Calculated properties

With PBE0@PBE, we obtain for LiAgF2 [R-3m] a calculated E_g^dir of 5.669 eV.
Calculations on Ga3AlAs4 [Cm] with LDA yield a calculated E_g^dir of 0.647 eV. As measured, Ga0.75Al0.25As (alloy, F-43m) has a band gap of 1.81 eV (film, 300 K, direct, reflectivity).
Calculations on GeSc4Te7 [P-3m1] (+0.8% equibiaxial strain in (0001)) with vdW-DF-cx yield a calculated E_g^dir of 0.994 eV.
With optB88-vdW, we obtain for Ga8Te2Se3S3 [P3m1] a calculated E_g^dir of 0.179 eV.
With HSE06, we obtain for HfZrTi2O8 [Pmm2] (shear strain of +1.5% between the [001] and [010] directions) a calculated E_g^dir of 3.748 eV.
With LDA, we obtain for TiSnO4 [R-3m] (in the HfSnO4 lattice) a calculated E_g^dir of 1.281 eV.
With PBE, we obtain for CaZrO3 [P3m1] (+2% biaxial strain in the (0001) plane) a calculated E_g^dir of 3.551 eV.
With HSE06@PBE, we obtain for SnGeSeTe [R3m] (shear strain of +2.25% between the [0001] and [1-100] directions) a calculated E_g^dir of 0.576 eV.